First-principles data

[r²SCAN] Sb atom dissolved interstitially in amorphous Si2N2O, charge q = -1, EF − E_VBM = Eg/2, mean of the per-cell minimum-energy sites (remark: not checked against measurements; a learned potential made the glass; the guest binds to a flaw of the glass in some cells; the glass settled further in some cells): formation energy in the Sb-rich limit (bulk Sb reference) = 2.81 eV, formation energy with μ_Sb set to the energy of an isolated Sb atom = 0.27 eV
[rev-vdW-DF2 on r²SCAN+rVV10 geometries] amorphous Si3N4, one H2 molecule, at one cell's lowest site, centred 2.46 Å from the nearest atom of the undisturbed glass, closest contact H to N 2.21 Å (remark: not checked against measurements; a learned potential made the glass; for the intact gas, which may also react with the glass): E(host + dissolved gas) − E(host) − E(free gas) = 0.21 eV
[PBEsol on r²SCAN geometries] Ta4N3 [I4/mmm], substitutional molybdenum on the tantalum site, chemically ordered alloy, energetically preferred inequivalent site (remark: not checked against measurements): solution energy of Mo relative to bulk Mo and bulk Ta = 0.97 eV
[optB86b-vdW on r²SCAN geometries] ZrN [Fm-3m], substitutional tantalum on the zirconium site, chemical potentials bounded by the elemental phases or spontaneous vacancy formation, competing compounds not considered (remark: not checked against measurements): dissolution energy of Ta from bulk Ta (Zr-rich) = 1.37 eV, dissolution energy of Ta from bulk Ta (N-rich) = -1.45 eV
[r²SCAN] V2AlC [P63/mmc], substitutional silicon on the vanadium site (remark: not checked against measurements): solution energy of Si relative to bulk Si and bulk V = 2.89 eV
[HSE06 on r²SCAN geometries] an extra Ba atom in organosilicate glass (SiCOH) with one methyl group to each Si, charge +2, Fermi level at mid-gap, mean over cells' lowest sites (remark: not checked against measurements; the glass is a bond-switching model): formation energy with μ_Ba set to the energy of an isolated Ba atom = -2.93 eV
[rev-vdW-DF2 on r²SCAN+rVV10 geometries] amorphous Si2N2O, one Ar atom, at one cell's lowest site, centred 2.67 Å from the nearest atom of the undisturbed glass, closest contact Ar to O 2.79 Å (remark: not checked against measurements; a learned potential made the glass): E(host + dissolved gas) − E(host) − E(free gas) = 0.20 eV
[RPBE on rescaled r²SCAN geometries] TiSi2 [Fddd], V_Ti–O complex, O coordination: 2 Si, incl. E_f(V_Ti) vs. elemental Ti, O source: H2O, H2 released (remark: not checked against measurements): heat of solution without zero-point correction = 4.13 eV, zero-point-corrected dissolution energy (zero-point term from r²SCAN) = 3.91 eV
[r²SCAN] Os [P63/mmc], interstitial H, most stable site, H next to 6 Os, H taken from H2 gas: heat of solution without zero-point correction = 0.93 eV, zero-point-corrected energy of solution ΔE_sol = 0.96 eV
[PBE0-D3(BJ) on r²SCAN+rVV10 geometries] SiO2 (amorphous, densified), one HCl molecule, energetically preferred site in one glass model, centered 3.01 Å from the nearest atom of the unperturbed network, closest approach H–O at 2.04 Å (remark: not checked against measurements; the glass is a bond-switching model; for the intact gas, which may also react with the glass): E(host + dissolved gas) − E(host) − E(free gas) = -0.24 eV
[r²SCAN+rVV10 on r²SCAN geometries] extra Rh atom in fluorosilicate glass (SiOF) with 7% F, in the 0 charge state, mean over the most stable site of each cell (remark: not checked against measurements; the glass is a bond-switching model): formation energy in the Rh-rich limit (bulk Rh reference) = 4.23 eV, formation energy with μ_Rh set to the energy of an isolated Rh atom = -1.56 eV
[r²SCAN] Ta [Im-3m], oxygen in an interstitial position, minimum-energy position, CN = 6 (O–Ta), via dissociation of H2O into dissolved O and free H2 (remark: this method missed its lab check on heats of solution): heat of solution without zero-point correction = -1.67 eV, zero-point-corrected energy of solution ΔE_sol = -1.89 eV
[RPBE on r²SCAN geometries] Ag atom dissolved interstitially in amorphous Ta40W35Si25, initially placed in the largest voids and relaxed, averaged over sites (remark: not checked against measurements; a learned potential made the glass; the glass settled further at some sites): formation energy in the Ag-rich limit (bulk Ag reference) = 1.92 eV
[PBEsol on r²SCAN geometries] Bi-atom interstitial in amorphous SiCN:H film material with hydrogen concentration of 39 at.%, charge q = +3, EF − E_VBM = Eg/2, mean of the per-cell minimum-energy sites (remark: not checked against measurements; the glass is a bond-switching model; the glass settled further in some cells): formation energy in the Bi-rich limit (bulk Bi reference) = 6.32 eV, formation energy with μ_Bi set to the energy of an isolated Bi atom = 3.42 eV
[r²SCAN+rVV10 on rescaled r²SCAN geometries] Ta2N [P-31m], chlorine in an interstitial position, preferred site, Cl from HCl with H2 evolution (remark: not checked against measurements; the lowest interstitial has a host atom off its site, which may take a high barrier to reach): heat of solution without zero-point correction = 6.11 eV, zero-point-corrected dissolution energy (zero-point term from r²SCAN) = 6.13 eV
[r²SCAN] Ru2Al3 [I4/mmm], V_Al–F complex, lowest-energy Al site, F coordinated by 4 Al and 1 Ru, vacancy formation energy included, F referenced to F2 gas and Al to the pure element (remark: not checked against measurements): heat of solution without zero-point correction = 1.26 eV, zero-point-corrected energy of solution ΔE_sol = 1.26 eV
[PBE0-D3(BJ) on r²SCAN+rVV10 geometries] a-C:H with 36 at.% H (modeled as C96H54), one Cl2 molecule, energetically preferred site in one glass model, centered 1.62 Å from the nearest atom of the unperturbed network, closest approach Cl–H at 2.01 Å (remark: not checked against measurements; the glass is a bond-switching model; for the intact gas, which may also react with the glass): E(host + dissolved gas) − E(host) − E(free gas) = 1.69 eV
[PBE0-D3(BJ) on r²SCAN+rVV10 geometries] amorphous ZrSiO4 network, one He atom, energetically preferred site in one glass model, centered 2.78 Å from the nearest atom of the unperturbed network, closest approach He–O at 2.79 Å (remark: not checked against measurements; a learned potential made the glass): E(host + dissolved gas) − E(host) − E(free gas) = -0.04 eV
[r²SCAN+rVV10 on rescaled r²SCAN geometries] AuAl2 [Fm-3m], V_Al–F complex, F coordinated by 1 Al, vacancy formation energy included, F referenced to gas-phase F2 and removed Al to elemental Al (remark: not checked against measurements): heat of solution without zero-point correction = -0.87 eV
[PBEsol on r²SCAN geometries] an extra In atom in amorphous Si2N2O, charge +3, Fermi level at mid-gap, mean over cells' lowest sites (remark: not checked against measurements; a learned potential made the glass; the guest binds to a flaw of the glass in some cells): formation energy in the In-rich limit (bulk In reference) = 5.11 eV, formation energy with μ_In set to the energy of an isolated In atom = 2.38 eV
[r²SCAN] interstitial Ru atom in porous organosilicate glass (SiCOH) with two methyls per three Si atoms, in the 0 charge state, mean over the most stable site of each cell (remark: not checked against measurements; the glass is a bond-switching model): formation energy in the Ru-rich limit (bulk Ru reference) = 4.28 eV, formation energy with μ_Ru set to the energy of an isolated Ru atom = -1.99 eV
[r²SCAN] an extra Ru atom in amorphous Ti42C17N41, relaxed from the largest voids, mean over sites (remark: not checked against measurements; a learned potential made the glass): formation energy in the Ru-rich limit (bulk Ru reference) = 0.72 eV
[r²SCAN on r²SCAN+rVV10 geometries] organosilicate glass (SiCOH) with two methyl groups to three Si (modelled as Si27C18O45H54), one N2 molecule, at one cell's lowest site, centred 3.1 Å from the nearest atom of the undisturbed glass, closest contact N to H 2.91 Å (remark: not checked against measurements; the glass is a bond-switching model): E(host + dissolved gas) − E(host) − E(free gas) = -0.05 eV
[r²SCAN] an extra Ru atom in amorphous In2O3, charge -1, Fermi level at mid-gap, mean over cells' lowest sites (remark: not checked against measurements; a learned potential made the glass; charge or spin leaves the guest in some cells): formation energy in the Ru-rich limit (bulk Ru reference) = 2.92 eV, formation energy with μ_Ru set to the energy of an isolated Ru atom = -3.36 eV